r²SCAN gives Ta3NbPt8 in Immm a mean distance from Nb to its 10 nearest neighbours of 2.782 Å.